Simulation summary

F1 O2 Rb1 Se1 (space group P3₁) by a fit to the RPA's screening (on r2SCAN's bands) -> screening parameter μ 1.32 Å⁻¹
Ge1 Nb2 Ni3 (space group P6₃/mmc) by GGA-PBEsol -> mass per unit volume 9.23 g/cc, total density of states (TDOS) at E_F 1.68 per eV per atom
Cu1 H3 Rh2 (space group P3̄m1) by r²SCAN -> net spin moment 0.00 μB per atom
C1 Ca3 Cu2 N4 (space group P4̄m2) by r²SCAN -> formation energy per atom -0.71 eV atom⁻¹
Ba3 O9 W2 (space group R3̄c) by HSE -> theoretical E_gap 5.03 eV
B6 O12 Rb1 Ta1 (space group R3̄c) by r2SCAN+rVV10 -> theoretical E_gap 5.36 eV
bismutohauchecornite (Bi₂Ni₉S₈) by r2SCAN+rVV10 (remark: the magnetic order is undecided) -> largest atomic magnetic moment 0.31 Bohr magnetons, magnetization 0.00 T, magnitude of the spin polarization at the Fermi level 0.0 %, energy by which FM order is favored over the best competing order -1 meV per magnetic atom
Ag2 Cl1 I1 (space group P3m1) by r2SCAN+rVV10 -> largest principal effective mass of holes 5.03 m_e, separation ΔE between the top valence band and the next lower band at the hole band edge 0.00 eV, closest approach in energy of the next band to the lowest conduction band in the vicinity of the CBM 2.13 eV, smallest separation ΔE_min to the next band for near-edge hole states 0.00 eV, average effective mass of the heavier carrier 1.11 m_e